The (11-20) facet of CsCrSe₂ (R-3m, No. 166) (9.6 Å thick film) was studied in r2SCAN, where its electron affinity χ equals 2.79 eV.

Within LDA, the (11-20) surface of Ga2Al2P3As (P3m1) (3.9 Å film) is found to have an electron affinity χ of 4.03 eV.

Within PBEsol, the (11-20) surface of RaSr2S3 (P-3m1) (8.7 Å film) is found to have an electron affinity χ of 1.88 eV.

Within PBEsol, the (001) facet of beryllium diphosphide (BeP₂) (P2₁/c, No. 14) (10.3 Å thick film) is found to have an electron affinity χ of 4.88 eV.